First-principles data

compound & system & functional & remark & quadrupole coupling C_Q of ¹⁷O [MHz] \\
\hline
a-InGaZnO4 (cooling rate 270 K/ps) & O atom (bonded to 1 In, 1 Ga and 1 Zn; 3.96 Å from the defect) at interstitial H (charge -1; as a hydroxyl; nearest metals Ga at 2.5 Å, In at 2.7 Å, Zn at 3.0 Å, In at 3.4 Å and In at 3.5 Å) & LAK on r2SCAN geometries & such values missed their lab check; a learned potential made the glass; it may ionize in a larger cell; metals trap two of the electrons, and in HSE06 such forms are almost never as stable as charge +1 & 4.68 \\